Compound	Symmetry	Case	Theory	Remark	Result
Cl$_{2}$O$_{7}$Sm$_{2}$Ta$_{2}$ (100) surface	C2/m, #12	outermost layer Cl (out of OCl), subsurface Sm, O (out of OCl) and O, from the bulk band edges	r2SCAN	4f levels left out	ionization energy 8.1 eV
Bi2Mg4O9	P-3c1	-	r²SCAN with HSE06 band edges	-	p type limit above valence band 1.41 eV; n type limit below conduction band -0.61 eV